crystal, case, method, remark, result
a shorted capacitor of polar (Pca21) Hf0.5Zr0.5O2 (001) between Mo(110) electrodes, "8 cation planes thick, ordered alloy, bcc Mo strained to fit the film, abrupt single-domain model, polarization counted from cubic fluorite, with W in place of the metal of the electrode's first plane at its top interface, polarized toward the top interface", RPBE on r2SCAN+rVV10 geometries, the same calculation in HSE06 missed its lab check, electron SBH at the interface on the tail side of the polarization vector 1.38 eV; electron Schottky barrier height with polarization pointing toward the interface 1.80 eV; depth of the valence-band maximum below the electrode Fermi level (P away from the interface) 2.78 eV; hole barrier Φh at the interface with positive bound polarization charge 2.36 eV
wurtzite-phase AlN(0001) layer between two platinum (111) contacts held at the same potential, "8 cation planes thick, fcc Pt strained to fit the film, abrupt single-domain model, with 1 N removed and 1 O added for each outermost cation at its top interface, polarized away from the top interface", PBEsol with a finer k-mesh on r2SCAN+rVV10 geometries, the same calculation in HSE06 missed its lab check; an electrode reconstructed, electron SBH at the interface on the tail side of the polarization vector 2.39 eV; electron Schottky barrier height with polarization pointing toward the interface 2.98 eV; depth of the valence-band maximum below the electrode Fermi level (P away from the interface) 1.85 eV; hole barrier Φh at the interface with positive bound polarization charge 1.26 eV
Ni(001)/P4mm-PbZr0.5Ti0.5O3(001)/Ni(001) junction in short circuit, "16 cation planes thick, ending in (Zr,Ti)O2 below and PbO above, ordered alloy, fcc Ni strained to fit the film, single domain, polarized away from the top interface", r2SCAN+rVV10, "the same calculation in HSE06 missed its lab check; an interface reacted; carriers spilled into the film in r2SCAN+rVV10, so barriers and fields reflect a pinned band edge, not the interface", electron SBH at the interface on the tail side of the polarization vector 1.05 eV; electron Schottky barrier height with polarization pointing toward the interface -0.22 eV; depth of the valence-band maximum below the electrode Fermi level (P away from the interface) 1.76 eV; hole barrier Φh at the interface with positive bound polarization charge 3.04 eV
shorted capacitor of tetragonal (P4mm) PbZr0.5Ti0.5O3 (001) between Ru(0001) electrodes, "11 cation planes thick, ending in (Zr,Ti)O2, ordered alloy, hcp Ru strained to fit the film, abrupt single-domain model", RPBE on r2SCAN+rVV10 geometries, the same calculation in HSE06 missed its lab check, electron SBH at the interface on the tail side of the polarization vector 0.78 eV; electron Schottky barrier height with polarization pointing toward the interface 0.51 eV; depth of the valence-band maximum below the electrode Fermi level (P away from the interface) 1.72 eV; hole barrier Φh at the interface with positive bound polarization charge 1.99 eV
shorted MFM stack of CoAl(110)/o-ZrO2(001) (Pca21)/CoAl(110), "monodomain ferroelectric 8 cation layers thick, CsCl-phase CoAl strained to be commensurate with it, sharp interfaces, zero of polarization at cubic fluorite", spin-polarized r2SCAN+rVV10 on geometries relaxed without spin, the same calculation in HSE06 missed its lab check; the electrode is strained by up to 6.5%; sensitive to spin, electron SBH at the interface on the tail side of the polarization vector 1.13 eV; electron Schottky barrier height with polarization pointing toward the interface 2.35 eV; hole barrier Φh at the interface with positive bound polarization charge 2.07 eV
a shorted capacitor of tetragonal (P4mm) PbTiO3 (001) on SrO-ended SrRuO3(001) and under Ir(001), "17 cation planes thick, ending in TiO2, cubic perovskite SrRuO3 and fcc Ir strained to fit the film, abrupt single-domain model, polarized away from the top interface", spin-polarized r2SCAN+rVV10 on geometries relaxed without spin, "the same calculation in HSE06 missed its lab check; carriers spilled into the film in r2SCAN+rVV10, so barriers and fields reflect a pinned band edge, not the interface", electron SBH at the interface on the tail side of the polarization vector 0.56 eV; electron Schottky barrier height with polarization pointing toward the interface -0.37 eV; depth of the valence-band maximum below the electrode Fermi level (P away from the interface) 1.45 eV; hole barrier Φh at the interface with positive bound polarization charge 2.37 eV
short-circuited TaN(111)/Pca2_1-Hf0.5Zr0.5O2(001)/TaN(111) heterostructure with each electrode terminated by its Ta plane, "ordered-alloy film of 8 cation layers, rocksalt TaN strained to the film lattice, monodomain with sharp interfaces, P relative to cubic fluorite, 1/2 N added per outermost cation at the top interface, P directed away from the top electrode", TASK on r2SCAN+rVV10 geometries, the same calculation in HSE06 missed its lab check; an electrode reconstructed, electron SBH at the interface on the tail side of the polarization vector 1.34 eV; electron Schottky barrier height with polarization pointing toward the interface 2.19 eV; depth of the valence-band maximum below the electrode Fermi level (P away from the interface) 4.02 eV; hole barrier Φh at the interface with positive bound polarization charge 3.17 eV
a shorted capacitor of tetragonal (P4mm) PbZr0.5Ti0.5O3 (001) between Cr(001) electrodes, "17 cation planes thick, ending in (Zr,Ti)O2, ordered alloy, bcc Cr strained to fit the film, abrupt single-domain model", spin-polarized r2SCAN+rVV10 on geometries relaxed without spin, "the same calculation in HSE06 missed its lab check; carriers spilled into the film in r2SCAN+rVV10, so barriers and fields reflect a pinned band edge, not the interface", electron SBH at the interface on the tail side of the polarization vector 0.74 eV; electron Schottky barrier height with polarization pointing toward the interface -0.13 eV; depth of the valence-band maximum below the electrode Fermi level (P away from the interface) 2.08 eV; hole barrier Φh at the interface with positive bound polarization charge 2.94 eV
a shorted capacitor of wurtzite Al0.67Sc0.33N (0001) between Mo(110) electrodes, "8 cation planes thick, ordered alloy with zigzag chains of the rarer cation, bcc Mo strained to fit the film, abrupt single-domain model, with Hf in place of all the outermost cations at its top interface, polarized away from the top interface", r2SCAN+rVV10, the same calculation in HSE06 missed its lab check, electron SBH at the interface on the tail side of the polarization vector 0.94 eV; electron Schottky barrier height with polarization pointing toward the interface 1.42 eV; depth of the valence-band maximum below the electrode Fermi level (P away from the interface) 2.37 eV; hole barrier Φh at the interface with positive bound polarization charge 1.89 eV
(0001)-oriented wurtzite Zn0.67Mg0.33O between short-circuited aluminum-terminated NiAl(001) electrodes, "N = 8 cation planes, zigzag-chain ordering of the minority cation, NiAl (CsCl type) strained to the film, monodomain", r2SCAN+rVV10, "the same calculation in HSE06 missed its lab check; an interface reacted; sensitive to the k-mesh; carriers spilled into the film in r2SCAN+rVV10, so barriers and fields reflect a pinned band edge, not the interface", electron SBH at the interface on the tail side of the polarization vector -0.59 eV; electron Schottky barrier height with polarization pointing toward the interface -0.15 eV; depth of the valence-band maximum below the electrode Fermi level (P away from the interface) 2.73 eV; hole barrier Φh at the interface with positive bound polarization charge 2.29 eV
short-circuited IrO2(100)/Pca2_1-Hf0.5Zr0.5O2(001)/IrO2(100) heterostructure with each electrode terminated by its O plane, "10 cation planes thick, ordered alloy, rutile IrO2 strained to fit the film, abrupt single-domain model, polarization counted from cubic fluorite", r2SCAN+rVV10, the same calculation in HSE06 missed its lab check; the film became distorted at an interface, electron SBH at the interface on the tail side of the polarization vector 3.68 eV; electron Schottky barrier height with polarization pointing toward the interface 1.62 eV; depth of the valence-band maximum below the electrode Fermi level (P away from the interface) 0.91 eV; hole barrier Φh at the interface with positive bound polarization charge 2.97 eV
"W/o-HfO2/W stack in short circuit ((001)-oriented Pca2_1 film, (110)-oriented metal)", "8 cation planes thick, bcc W strained to fit the film, abrupt single-domain model, polarization counted from cubic fluorite, with 1/2 O added and 1/2 H added for each outermost cation at its top interface, polarized toward the top interface", r2SCAN+rVV10, the same calculation in HSE06 missed its lab check, electron SBH at the interface on the tail side of the polarization vector 1.81 eV; electron Schottky barrier height with polarization pointing toward the interface 2.07 eV; depth of the valence-band maximum below the electrode Fermi level (P away from the interface) 3.16 eV; hole barrier Φh at the interface with positive bound polarization charge 2.89 eV